compound & space group & system & method & remark & H − H(I4mm) [meV/atom] \\
\hline
AgAlO2 & Pna21, #33 & P = 8 GPa & SevenNet-l3i5 (machine-learned potential) & doubtful: it includes the strain energy of another functional's geometry & -826.0 \\